Computed values

Crystal; System; Method; Remark; Result
amorphous GaZnO_x (Ga/Zn = 1/5); Zn atom (bonded to 4 O at 1.91 to 2.16 Å) (the lower in coupling of 2 such), quenched structure 6, no defects; HSE06 on r2SCAN geometries; "such values missed their lab check; a learned potential made the glass"; ⁶⁷Zn C_Q -34.6 MHz
amorphous GaZnO_x (Ga/Zn = 2/1); "Zn atom (bonded to 4 O; 3.44 Å from the defect) at an O vacancy holding one H (charge -1; as H on metal; the missing O was bonded to 3 Ga; nearest metals Ga at 1.5 Å, Ga at 2.0 Å, Zn at 2.7 Å, Ga at 2.8 Å and Zn at 3.4 Å)"; HSE06 on r2SCAN geometries; "such values missed their lab check; a learned potential made the glass; metals trap two of the electrons"; ⁶⁷Zn C_Q -30.2 MHz
amorphous In-Zn oxide (In:Zn = 2:1); "Zn atom (bonded to 4 O; 3.87 Å from the defect) at an O vacancy (charge 0; the missing O was bonded to 3 In and 1 Zn; nearest metals Zn at 1.8 Å, In at 1.8 Å, In at 2.5 Å, In at 2.7 Å and Zn at 3.8 Å)"; HSE06 on r2SCAN geometries; "such values missed their lab check; a learned potential made the glass"; ⁶⁷Zn C_Q 24.4 MHz
amorphous InZnO_x (In/Zn = 1/5); Zn atom (bonded to 4 O at 1.94 to 2.04 Å) (the lower in coupling of 2 such), quenched structure 3, no defects; DFT (r2SCAN); "such values missed their lab check; a learned potential made the glass"; "⁶⁷Zn C_Q 10.5 MHz; η_Q 0.57"
non-crystalline In–Ga–Zn oxide with [In]:[Ga]:[Zn] = 2:1:3; Zn atom (bonded to 4 O at 1.87 to 2.08 Å), quenched structure 4, no defects; HSE06 on r2SCAN geometries; "such values missed their lab check; a learned potential made the glass; the sign means little, as η is near 1"; ⁶⁷Zn C_Q -27.9 MHz
amorphous InZnO_x (In/Zn = 5/1); "Zn atom (bonded to 4 O; 3.81 Å from the defect) at an O vacancy (charge +2; the missing O was bonded to 4 In; nearest metals In at 2.4 Å, In at 2.4 Å, In at 2.5 Å, In at 2.6 Å and Zn at 3.7 Å)"; LAK on r2SCAN geometries; "such values missed their lab check; a learned potential made the glass"; ⁶⁷Zn C_Q 20.5 MHz
amorphous InZnO_x (In/Zn = 1/2); Zn atom (bonded to 4 O at 1.95 to 2.06 Å), quenched structure 7, no defects; HSE06 on r2SCAN geometries; "such values missed their lab check; a learned potential made the glass"; ⁶⁷Zn C_Q 18.1 MHz
amorphous InZnO_x (In/Zn = 1/1); "Zn atom (neighbours O at 1.95, 1.96, 2.05 and 2.18 Å; H at 1.83 Å; nearest metal Zn at 2.76 Å; 1.83 Å from the defect) at an O vacancy with one H 4.6 Å away (charge -1; as H on metal; the missing O was bonded to 3 In and 1 Zn; the metals nearest to the vacant site are In at 1.7 Å, In at 2.3 Å, In at 2.5 Å, In at 2.5 Å and Zn at 3.5 Å)"; HSE06 on r2SCAN geometries; "such values missed their lab check; a learned potential made the glass; it may ionize in a larger cell; metals trap two of the electrons, and in HSE06 such forms are almost never as stable as charge +1"; "⁶⁷Zn C_Q -11.5 MHz; η_Q 0.80"
non-crystalline In–Ga–Zn oxide with [In]:[Ga]:[Zn] = 1:3:6; "Zn atom (bonded to 3 O; 3.82 Å from the defect) at an O vacancy (charge +2; the missing O was bonded to 1 In, 1 Ga and 2 Zn; nearest metals Ga at 2.2 Å, Zn at 2.2 Å, Zn at 2.3 Å, In at 2.5 Å and Zn at 2.9 Å)"; DFT (r2SCAN); "such values missed their lab check; a learned potential made the glass"; "⁶⁷Zn C_Q 58.9 MHz; η_Q 0.06"
amorphous Ga-Zn oxide (Ga:Zn = 1:2); "Zn atom (with a share of the trapped electrons; neighbours O at 1.97, 2.06 and 2.23 Å; nearest metal Ga at 2.57 Å; 3.48 Å from the defect) at an O vacancy holding one H (charge -1; as H on metal; the missing O was bonded to 1 Ga and 3 Zn; nearest metals Zn at 1.8 Å, Zn at 1.9 Å, Ga at 2.3 Å, Zn at 2.4 Å and Zn at 3.3 Å)"; DFT (r2SCAN); "such values missed their lab check; a learned potential made the glass; metals trap two of the electrons, and in HSE06 such forms are almost never as stable as charge +1; includes a lasting rearrangement of the glass; the sign means little, as η is near 1"; "⁶⁷Zn C_Q 21.1 MHz; η_Q 0.95"
amorphous GaZnO_x (Ga/Zn = 1/1); "Zn atom (bonded to 4 O; 3.70 Å from the defect) at an O vacancy holding one H (charge -1; as H on metal; the missing O was bonded to 1 Ga and 2 Zn; nearest metals Ga at 1.7 Å, Zn at 2.0 Å, Zn at 2.3 Å, Zn at 2.8 Å and Ga at 3.6 Å)"; DFT (r2SCAN); "such values missed their lab check; a learned potential made the glass; it may ionize in a larger cell; metals trap two of the electrons"; "⁶⁷Zn C_Q -12.2 MHz; η_Q 0.17"
amorphous InZnO_x (In/Zn = 1/3); "Zn atom (bonded to 3 O; to 4 O without the defect; 1.79 Å from the defect) at an O vacancy (charge 0; the missing O was bonded to 2 In and 2 Zn; nearest metals Zn at 1.8 Å, In at 2.2 Å, In at 2.2 Å, Zn at 2.4 Å and Zn at 3.1 Å)"; HSE06 on r2SCAN geometries; "such values missed their lab check; a learned potential made the glass; it may ionize in a larger cell"; ⁶⁷Zn C_Q -13.5 MHz
non-crystalline In–Ga–Zn oxide with [In]:[Ga]:[Zn] = 2:1:2; "Zn atom (bonded to 5 O; 3.54 Å from the defect) at an O vacancy (charge +2; the missing O was bonded to 2 In, 1 Ga and 1 Zn; nearest metals Ga at 1.6 Å, Zn at 1.9 Å, In at 2.5 Å, In at 2.7 Å and In at 3.3 Å)"; HSE06 on r2SCAN geometries; "such values missed their lab check; a learned potential made the glass; includes a lasting rearrangement of the glass"; ⁶⁷Zn C_Q -8.9 MHz
non-crystalline In–Ga–Zn oxide with [In]:[Ga]:[Zn] = 2:3:1; Zn atom (bonded to 5 O at 1.92 to 2.39 Å), quenched structure 4, no defects; HSE06 on r2SCAN geometries; "such values missed their lab check; a learned potential made the glass"; ⁶⁷Zn C_Q 21.7 MHz
amorphous InGaZnO4 of low density (5.24 g/cm³); "Zn atom (bonded to 3 O; to 4 O without the defect; 2.84 Å from the defect) at an O vacancy with one H 2.5 Å away (charge -1; as H on metal; the missing O was bonded to 1 In and 2 Zn; the metals nearest to the vacant site are Zn at 1.2 Å, In at 1.9 Å, Zn at 2.8 Å, Ga at 3.1 Å and Ga at 3.4 Å)"; LAK on r2SCAN geometries; "such values missed their lab check; a learned potential made the glass; metals trap two of the electrons, and in HSE06 such forms are almost never as stable as charge +1"; ⁶⁷Zn C_Q 51.9 MHz
non-crystalline In–Ga–Zn oxide with [In]:[Ga]:[Zn] = 1:2:1; "Zn atom (bonded to 4 O; to 5 O without the defect; 2.46 Å from the defect) at an O vacancy (charge +2; the missing O was bonded to 2 Ga and 2 Zn; nearest metals Ga at 2.1 Å, Zn at 2.2 Å, Zn at 2.5 Å, Ga at 2.6 Å and Ga at 3.4 Å)"; HSE06 on r2SCAN geometries; "such values missed their lab check; a learned potential made the glass"; ⁶⁷Zn C_Q 21.4 MHz